First-principles data

crystal & symmetry & system & theory & remark & result \\
\hline
CdZnSSe & P3m1 & neutral S on the Se site, +1% biaxial epitaxial strain on (0001) (ordered-phase indexing), 36-atom simulation cell, elemental phases as reference & PBE+D3 & doubtful: it includes the strain energy of another functional's geometry & defect formation energy -0.14 eV \\
epsilon-TiH2 & I4/mmm & (101) surface, 5.1 Å film & GGA-PBE & - & E_vac − EF 4.15 eV \\